Within ωB97X-D3(BJ), the homogeneous gas reaction SiH(CH3)3 + SiHCl → CH3SiH(CH3)SiHClCH3 (bond insertion) is found to have a length of the reacting Si–C bond in the first reactant of 1.87 Å, a Mayer bond order (MBO) of the reactive Si–C bond in the first reactant of 1.11 and a q(Si) (Hirshfeld, reactant 1) of 0.36 e. the intermediate in the aqueous cleavage of the Si-C bond of Si(OH)3-CH2Si(OH)3 (a cluster model of SiC or SiCO) by HF (3 further explicit waters, etchant at 1 mol/L, associative path; at this point: adduct) was studied in B3LYP-D4/C-PCM, where its Si(central)–C(leaving) bond length equals 1.894 Å, its Si–F distance to the incoming group equals 1.790 Å and its angle between the newly formed bond and the leaving-group bond equals 92 deg. Within ωB97X-D3(BJ), the gas-phase ligand-exchange reaction SiHCl3 + Ga(CH3)3 → SiCl3CH3 + GaH(CH3)2 is found to have a length of the newly formed Si–C bond in the first product of 1.84 Å, a MBO(Si–C) for the new bond in the first product of 1.18, a Hirshfeld atomic charge of silicon in product 1 of 0.36 e, a Ga–H internuclear separation for the new bond in the second-listed product of 1.58 Å, a Mayer's bond order for the new gallium-hydrogen bond in the second-listed product of 0.94 and a Hirshfeld (stockholder) charge on the second product's Ga atom of 0.47 e. the first intermediate in the aqueous cleavage of the Si-C bond of SiF3-CH2NH2 (a cluster model of a low-k film, as made or after a plasma) by OH⁻ (3 further explicit waters, etchant at 1 mol/L, associative path; at this point: adduct) was studied in B3LYP-D4/C-PCM, where its Si(central)–C(leaving) bond length equals 1.891 Å, its Si–O distance to the incoming group equals 1.675 Å and its angle between the newly formed bond and the leaving-group bond equals 121 deg.